Simulation summary

Calculations on Ti randomly substituted for Al in Al3Ti (titanium trialuminide) (space group I4/mmm) (D022 structure, 6.2 per 100 lattice sites (8% of the Al sites), ferromagnetic starting moments, static lattice, direction-averaged, two-current model with spin channels in parallel) with PBEsol + Kubo-Greenwood (remark: spin mixing could raise it; relaxed without spin) yield a residual electrical resistivity of 139 uOhm cm and a concentration-normalised residual resistivity of the defects of 22 μΩ cm per % of sites.
Calculations on B randomly substituted for N in ZrN (zirconium(III) nitride) (space group Fm-3m) (mean over directions with stationary atoms, defect-to-lattice-site ratio 2.9:100, or 6% of the nitrogen positions) with LDA + Kubo-Greenwood on PBEsol geometries yield a residual electrical resistivity of 5.4 uOhm cm and a concentration-normalised residual resistivity of the defects of 1.9 μΩ cm per % of sites.
With r2SCAN + Kubo-Greenwood on PBEsol geometries, we obtain for randomly placed Ni atoms on Cu sites in Cu (space group Fm-3m) (5.8 per 100 lattice sites, atoms at rest, averaged over directions) a residual electrical resistivity of 4.2 uOhm cm and a concentration-normalised residual resistivity of the defects of 0.73 μΩ cm per % of sites.
Calculations on Ru randomly substituted for Ta in Ta2N (tantalum heminitride) (space group P-3m1) (mean over directions with stationary atoms, defect-to-lattice-site ratio 12.1:100, or 18% of the tantalum positions) with LDA + Kubo-Greenwood on PBEsol geometries yield a residual electrical resistivity of 148 uOhm cm and a concentration-normalised residual resistivity of the defects of 12 μΩ cm per % of sites.
With LDA + Kubo-Greenwood on PBEsol geometries, we obtain for randomly placed Nb atoms on Al sites in NiAl (space group Pm-3m) (11.8 per 100 lattice sites, or 24% of the Al sites, begun with parallel moments, atoms at rest, averaged over directions, two spin channels in parallel) (remark: spin mixing could raise it) a residual electrical resistivity of 114 uOhm cm and a concentration-normalised residual resistivity of the defects of 9.7 μΩ cm per % of sites.
Calculations on Sb randomly substituted for Al in CuAl2 (copper dialuminide) (space group I4/mcm) (mean over directions with stationary atoms, defect-to-lattice-site ratio 2.9:100, or 4% of the aluminum positions) with PBEsol + Kubo-Greenwood yield a residual electrical resistivity of 5.5 uOhm cm and a concentration-normalised residual resistivity of the defects of 1.9 μΩ cm per % of sites.
Calculations on Sc randomly substituted for Al in AlSc2 (space group P6_3/mmc) (mean over directions with stationary atoms, defect-to-lattice-site ratio 5.9:100, or 18% of the aluminum positions) with LDA + Kubo-Greenwood on PBEsol geometries yield a residual electrical resistivity of 166 uOhm cm and a concentration-normalised residual resistivity of the defects of 28 μΩ cm per % of sites.
Calculations on Ga randomly substituted for Rh in Rh (elemental rhodium) (space group Fm-3m) (2.9 defects per 100 lattice sites, static lattice, directionally averaged) with r2SCAN + Kubo-Greenwood on PBEsol geometries yield a residual electrical resistivity of 9.4 uOhm cm and a concentration-normalised residual resistivity of the defects of 3.3 μΩ cm per % of sites.
Calculations on Cu randomly substituted for Ta in Ta (elemental tantalum) (space group Im-3m) (6.0 defects per 100 lattice sites, static lattice, directionally averaged) with PBEsol + Kubo-Greenwood yield a residual electrical resistivity of 26.9 uOhm cm and a concentration-normalised residual resistivity of the defects of 4.5 μΩ cm per % of sites.